Calculations on the ligand transfer F* + Si(CH3)4 → CH3* + SiF(CH3)3, which hands CH3 to a top Li atom (originally bonded to 5 F) on LiF surface with (100) orientation (1.18 nm² surface cell) with r²SCAN+rVV10 (remark: this method missed its lab check on barriers; a lower path may exist) yield an activation barrier relative to the adsorbed state of 2.96 eV, an ETS relative to the separated reactants of 2.64 eV and an energy barrier of the back reaction from the adsorbed products of 0.01 eV.

With DD-RSH-CAM, we obtain for a substitutional Re impurity at the Cd site (Re_Cd) in zinc-blende CdS a Re–S nearest-neighbour bond length for charge +3 of 2.20 angstrom, a magnitude of the Re displacement from its lattice site for defect charge +3 of 0.02 angstrom, a Re–S nearest-neighbour bond length for charge +2 of 2.26 angstrom, a magnitude of the Re displacement from its lattice site for defect charge +2 of 0.03 angstrom, a Re–S nearest-neighbour bond length for charge +1 of 2.30 angstrom and a magnitude of the Re displacement from its lattice site for defect charge +1 of 0.03 angstrom.

Calculations on CSi (space group P63mc, no. 186) (6H structure, (0001)[2-1-10] shear strain applied, other strain components free to relax) with RPBE (remark: the same calculation in r2SCAN missed its lab check) yield a theoretical shear strength at the first true-stress peak of 30.5 GPa.

With DFT (r2SCAN), we obtain for a complex of a H interstitial defect and a substitutional Ge impurity at the Y site (H_i–Ge_Y) in cubic O3Y2 (charge 0, C1 symmetry, local vibrational mode: the 2nd highest of 3, a bend or wag of H across its bond to O) a harmonic wavenumber of 894 cm^-1, a harmonic wavenumber with deuterium substituted for the hydrogen atom of the defect of 652 cm^-1 and a ¹⁸O-labelled mode wavenumber in the harmonic approximation (label replacing one ¹⁶O at 1.00 Å from the H of the defect) of 892 cm^-1.

With DFT (r2SCAN), we obtain for an O atom (bonded to 2 Ga and 1 Zn; 3.04 Å from the defect) at an O vacancy with one H 2.6 Å away (charge -1; as H on metal; the missing O was bonded to 3 In; the metals nearest to the vacant site are In at 1.5 Å, In at 2.0 Å, In at 2.3 Å, Ga at 3.1 Å and Zn at 3.2 Å) in amorphous In-Ga-Zn oxide (In:Ga:Zn = 2:3:1) (remark: such values missed their lab check; a learned potential made the glass; metals trap two of the electrons, and in HSE06 such forms are almost never as stable as charge +1) a ¹⁷O quadrupolar coupling constant C_Q of 5.82 MHz and an asymmetry ηQ of the quadrupole coupling tensor of 0.08.

With DFT (r2SCAN), we obtain for the 102 O atoms in In-Ga-Zn oxide (amorphous, 4:1:1 metal atomic ratio) (sample 6, generated by quenching, no defect introduced) (remark: such values missed their lab check; a learned potential made the glass) an average magnitude of the ¹⁷O quadrupole coupling constant C_Q over all O atoms of 3.29 MHz, a magnitude of the ¹⁷O quadrupole coupling constant C_Q averaged over the 39 atoms with 3 metal nearest neighbors of 4.58 MHz, a magnitude of the ¹⁷O quadrupole coupling constant C_Q averaged over the 60 atoms with 4 metal nearest neighbors of 2.52 MHz and a magnitude of the ¹⁷O quadrupole coupling constant C_Q averaged over the 3 atoms with 5 metal nearest neighbors of 1.94 MHz.

With RPBE on rescaled r²SCAN geometries, we obtain for B at a vacancy trap site in V (space group Im-3m, no. 229) (B coordination: 14 V, incl. E_f(vacancy), B source: B2H6, H2 released) (remark: not checked against measurements; run without spin, though r2SCAN would give the crystal moments) a solution energy without ZPE correction of 0.60 eV and a ΔE_sol (with r2SCAN ZPE correction) of 0.22 eV.

Calculations on a Se vacancy with added 2 H near the interface of amorphous Al2O3 on monolayer WSe2 (1.6 Å into the monolayer WSe2 from interface 1) with r²SCAN+rVV10 (remark: one site in one model; this method missed its lab check) yield a length of the O-H bond, charge +1 of 0.998 angstrom, a harmonic O-H stretch frequency at charge +1 of 3084 cm^-1, an anharmonic O–H stretching frequency, charge state +1 of 2717 cm^-1, a harmonic vibrational frequency of the O-D stretch, charge +1 of 2245 cm^-1 and an anharmonic O-D stretch wavenumber at charge state +1 of 2055 cm^-1.

Calculations on the third transition state in the aqueous cleavage of the Si-Si bond of Si(OH)3-SiH(SiH3)2 (a cluster model of silicon) by F⁻ (3 further explicit waters, etchant at 1 mol/L, associative path; at this point: H transfer) with ωB97M-V/SMD//B3LYP-D4 yield an intrinsic atomic orbital partial charge on the central silicon atom of 1.96 e and an intrinsic atomic orbital (IAO) charge of the departing silicon of -0.21 e.

With hybrid DFT (HSE06), we obtain for a missing Si atom close to the Si4O5N2/Si(001) heterointerface (Si side of interface 1, 5.1 Å in, site bound to 4 Si) (remark: one site in one model) a net spin moment, q = -1 of 1 Bohr magnetons, a closest Si–Si distance across the vacancy at charge -1 of 2.56 angstrom and a Hirshfeld spin population of the most spin-polarized atom, Si, charge state -1 of 0.22 Bohr magnetons.

Calculations on the reaction Ru(cymene)(chd)* → Ru(cymene)* + chd* on Ru(0001) precovered with 10.1 H per nm² (1.59 nm² cell, chd: 1,3-cyclohexadiene, cymene: p-cymene) with harmonic transition-state theory on r²SCAN+rVV10//rev-vdW-DF2 (remark: the same calculation in rev-vdW-DF2 missed its lab check on clean surfaces' barriers; the layer rearranges into a higher form than its reference, and a lower one may exist; the search may have missed a lower arrangement of the layer; the path may rise further; only an estimate, as no saddle converged; may be too fast, as any rise to the separated fragments isn't counted) yield a 200 °C forward rate constant, log10(k/s⁻¹) of 0.1, a 300 °C forward rate constant, log10(k/s⁻¹) of 2.4 and a 400 °C forward rate constant, log10(k/s⁻¹) of 4.0.

With HISS, we obtain for a vacancy of N next to interstitial H in β-Si3N4 (space group P63/m) (on the N site with 3 Si neighbours at a mean 1.74 Å, net spin 0 μB at charge 0 and 1 μB at charge -1, in a metastable form at charge 0) (remark: one charge is never the lowest (negative U); such values missed their lab check) a vertical emission energy for radiative electron capture at charge state 0 of 0.60 eV, a vertical absorption energy for exciting an electron from the defect at charge -1 to the conduction band of 3.67 eV, a vertical photoluminescence energy for hole capture at charge -1 of 2.95 eV and a vertical optical transition energy for hole ionization at q = 0 of 6.02 eV.

With rev-vdW-DF2, we obtain for iridium replacing one silicon atom in the outermost layer of the (210) surface of TiSi terminated by silicon and titanium (b < c < a setting) a height of Ir relative to the top atomic plane of the clean surface of 0.08 angstrom, a displacement Δr of Ir from its nominal lattice site of 0.08 angstrom, an Ir–Si nearest-neighbour distance of 2.48 angstrom, an Ir–Ti nearest-neighbour distance of 2.48 angstrom, an AIM atomic charge q_Ir of -1.52 e and a Δr_max (host atoms) of 0.11 angstrom.

Calculations on 2H-MoTe2 (P63/mmc) with Se on 6.25% of the Te sites (1.6×10²¹ cm⁻³) (bulk layered crystal, periodic array of neutral dopants, at the undoped r2SCAN+rVV10 lattice, no spin-orbit coupling) with HSE06 on r²SCAN+rVV10 geometries (remark: not checked against measurements) yield a zone-folding-corrected conduction-band group velocity relative to the undoped band's, at the Fermi level that one electron per dopant would give of 0.99, a retained spectral weight (unfolded conduction band, at the level for 1 electron/dopant) of 90 %, a Se-projected weight of the conduction band at the EF expected for one electron per dopant of 0.8 % and a site-projected conduction-band weight (replaced atom, before doping, at the level reached with one electron per dopant) of 1.1 %.

With LC-ωPBE-D3(BJ)/SMD//B3LYP-D4, we obtain for the aqueous cleavage of the Si-N bond of Si(NH2)2(OH)-NHSiH3 (a cluster model of silicon nitride) by H3PO4 (3 further explicit waters, etchant at 1 mol/L, associative path) (remark: this method missed its lab check; probably overstates the barrier, as another protonated group would leave first; ωB97M-V's Si-N barriers are far below those from measured etch rates) a Gibbs energy of activation at 25 °C taken as the largest increase from the reactants or any preceding minimum of 49.5 kJ/mol and a log₁₀(k_TST/s⁻¹) per bond (25 °C, [etchant] = 1 M) of 4.1.

With r²SCAN+rVV10, we obtain for La-doped polar orthorhombic HfO2 (Pca2₁) with La on 6.25% of cation sites and charge-compensating vacancies on 1.56% of O sites ((001) film with εxx = εyy = +3% in the film plane, one Hf30La2O63 SQS supercell, homogeneous reversal via space group Pbcm, O atoms traversing the cation planes) a transition-state cell volume normalized per cation site of 34.10 Å³ and a calculated VBM–CBM gap (at the transition state) of 3.51 eV.

Calculations on the etch step (*O)2SiF2 + HF(g) → (*O)SiF3 + *OH (HF breaking the Si-O back bond; once the site has reacted with 1 HF) on α-cristobalite SiO2(101) with 4.9 NH2 per nm² (1.63 nm² surface cell) with rev-vdW-DF2//r²SCAN+rVV10 (remark: r2SCAN+rVV10 missed its lab check on barriers; the surface is metastable, as it has a lower form) yield an activation barrier relative to the adsorbed reactants of 1.34 eV, an ETS (relative to separated reactants) of 0.75 eV and a reverse barrier height of 0.85 eV.

With RPBE on rescaled r²SCAN geometries, we obtain for N trapped at a vacancy in Os (space group P63/mmc) (vacancies in equilibrium, under 1 bar of N2, if no compound forms) (remark: not checked against measurements) a log10 of the nitrogen solubility (atoms per host atom) at 100 °C of -65.2, a log10 of the nitrogen solubility (atoms per host atom) at 400 °C of -38.0 and a log10 of the nitrogen solubility (atoms per host atom) at 800 °C of -25.3.

Calculations on a substitutional Ge impurity at the Hf site (Ge_Hf) in ordered Hf0.5Zr0.5O2 (space group Pc, no. 7) (M_tot = 1 μ_B at q = +1, M_tot = 0 μ_B at q = 0) with DFT (r2SCAN) (remark: such barriers missed their lab check, and real ones can be far lower) yield an Eb,n (classical, CC diagram, q = +1 before capture) of 1.78 eV.

Calculations on the silyl-transfer reaction YCl3 + Si2Cl6 → Y(SiCl3)Cl2 + SiCl4 in the gas phase with ωB97X-D3(BJ) yield a r_Si–Cl (new bond in product 2) of 2.02 angstrom, a second-product Mayer bond order for the newly created Si–Cl bond of 1.25 and a Hirshfeld charge of the silicon atom in the second product of 0.34 e.

With RPBE, we obtain for Bi at the Σ17 (530)[001] symmetric tilt grain boundary in bcc Mo (one solute atom per 0.87 nm²) (remark: the same calculation in r2SCAN missed its lab check) a min E_seg vs. substitutional solute in bulk Mo (E_seg < 0: segregation favored) of -1.42 eV.

Calculations on a surface N atom (bonded to 3 Ga, and to Zr of the adsorbate; 0.1 Å below the adsorbate-free surface's top heavy atom; one of 2 alike) beside intact adsorbed ZrCl4 on clean GaN(10-10) surface (coverage = 1.01/nm2) with r²SCAN on r²SCAN+rVV10 geometries yield an initial-state Bader charge of N (no core hole) of -1.58 e and a N Bader charge (core-hole state, incl. hole charge) of -1.34 e.

Calculations on an O atom (bonded to 4 Zn; 2.94 Å from the defect) at interstitial H (charge -1; as H on metal; nearest metals Zn at 1.6 Å, Zn at 1.7 Å, Zn at 2.4 Å, Zn at 2.4 Å and Zn at 3.0 Å) in amorphous Ga-Zn oxide (Ga:Zn = 1:5) with DFT (r2SCAN) (remark: such values missed their lab check; a learned potential made the glass; usually not the lowest form at this charge) yield a ¹⁷O quadrupolar coupling constant C_Q of -3.26 MHz and an asymmetry ηQ of the quadrupole coupling tensor of 0.81.

With DFT (r2SCAN), we obtain for a V_N–H pair near the SiO2/GaN heterointerface on the polar faces (depth 5.9 Å in the GaN, N-polar (000-1) face against SiO2, interface 2) (remark: one site in one model; a metastable level in HSE06; the same calculation in HSE06 missed its lab check) a defect transition level (+1/0) above EV of GaN of 1.43 eV.